Computed values

r²SCAN+rVV10 run on clean m-HfO2(001), C atom (bonded to 2 H, C and Zn) of intact adsorbed ZnEt2, surface coverage 0.95 nm⁻² (remark: the surface is metastable, as it has a lower form) finished: minimum bond distance r_min(C–H) = 1.09 Å, longest C–H bond = 1.10 Å, C-C bond distance = 1.53 Å, r(C-Zn) = 2.00 Å, vertical distance above the highest heavy atom of the adsorbate-free surface = 1.9 Å